Computed values

The (105) facet of strontium tin telluride (SrSn4Te5) [Immm, No. 71] (top layer SrSn4Te5, then SrSn4Te5) was studied in r2SCAN+rVV10, where its γ_surf equals 0.33 J m-2.
The (103) facet of gadolinium iron silicide (GdFe2Si2) [I4/mmm, No. 139] (top layer Fe, then Si) was studied in r2SCAN, where its γ_surf equals 1.59 J m-2.
The (103) surface of SrAg2Al5 [Immm] (ending in Ag over 2 Al) was studied in r2SCAN, where its γ_surf equals 0.83 J m-2.
Within r2SCAN, the (010) facet of cesium bis(fluorosulfonyl)imide (CsNS2O4F2) [P2_1/c, No. 14] (top layer O, then O and SO2) is found to have a γ_surf of 0.10 J m-2.
Within r2SCAN, the (101) facet of Y-Co-Ga compound YCoGa5 [P4/mmm, No. 123] (top layer a half layer of Y, then Ga) is found to have a γ_surf of 1.36 J m-2.
The (001) facet of lanthanum zinc oxide (La2Zn2O5) [Pnma, No. 62] (top layer 2 O, then 2 O, O and Zn) was studied in r2SCAN, where its γ_surf equals 0.97 J m-2.
The (10-11) facet of silver oxide (Ag3O) [P-31m, No. 162] (top layer Ag, then O) was studied in r2SCAN, where its γ_surf equals 1.15 J m-2.
Within r2SCAN, the (11-1) surface of MnOF2 [P21/c] (ending in F over F and MnF) is found to have a γ_surf of 0.29 J m-2.
Within r2SCAN+U, the (10-12) 6H hexagonal perovskite Ba3Cr2MoO9 surface (top layer a half layer of Ba, then BaO2) is found to have a γ_surf of 1.28 J m-2.
The (103) facet of calcium palladium arsenide (CaPd2As2) [I4/mmm, No. 139] (top layer Pd, then As) was studied in r2SCAN, where its γ_surf equals 0.62 J m-2.
Within r2SCAN, the (010) facet of Pt-Zn compound Pt7Zn12 [Pbam, No. 55] (top layer PtZn, then Zn) is found to have a γ_surf of 1.21 J m-2.
Within r2SCAN, the (001) Sc5AsS4 surface [Immm, No. 71] (top layer a half layer of ScAs, then ScS) is found to have a γ_surf of 1.01 J m-2.
the (10-11) Ba2H3Br surface [P-3m1, No. 164] (top layer a half layer of H, then H and Ba) was studied in r2SCAN, where its γ_surf equals 0.35 J m-2.
the (111) L12 VIr3 surface (top layer VIr3, then VIr3) was studied in r2SCAN, where its γ_surf equals 2.75 J m-2.
Within r2SCAN, the (100) surface of RbH2PO3 [P21/c] (ending in H over HO, P (out of RbPO), half a plane of O, RbO (out of RbPO), H and O) is found to have a γ_surf of 0.28 J m-2.
Within r2SCAN, the (101) facet of lanthanum cobalt germanide (LaCo2Ge2) [I4/mmm, No. 139] (top layer Ge, then Co) is found to have a γ_surf of 1.48 J m-2.
Within r2SCAN, the (100) facet of cobalt boride (Co23B6) [Fm-3m, No. 225] (top layer a half layer of Co, then B) is found to have a γ_surf of 2.71 J m-2.
Within r2SCAN, the (10-2) surface of Mg2B2O5 [P-1] (ending in O over O and Mg2B2O) is found to have a γ_surf of 0.60 J m-2.
The (210) facet of vanadium iridium silicide (VIrSi) [Pnma, No. 62] (top layer Si, then V) was studied in r2SCAN, where its γ_surf equals 2.37 J m-2.
The (10-1) facet of tantalum niobium carbide (TaNb2C3) [C2/m, No. 12] (top layer TaNb2C3, then TaNb2C3) was studied in r2SCAN, where its γ_surf equals 1.61 J m-2.
Within r2SCAN+rVV10, the (11-1) BaAgAsS3 surface [C2/m, No. 12] (top layer a half layer of S, then As) is found to have a γ_surf of 0.45 J m-2.
Within r2SCAN+rVV10, the (101) surface of Ba2As [I4/mmm] (ending in half a plane of Ba over Ba and As) is found to have a γ_surf of 0.48 J m-2.
the (001) C7H14Ag2N4S2 surface [P-1, No. 2] (top layer N, then AgC) was studied in r2SCAN+rVV10, where its γ_surf equals 0.35 J m-2.
The (100) facet of lanthanum rhodium zinc silicide (LaRh2ZnSi) [P4/nmm, No. 129] (top layer LaRh2ZnSi, then LaRh2ZnSi) was studied in r2SCAN, where its γ_surf equals 1.50 J m-2.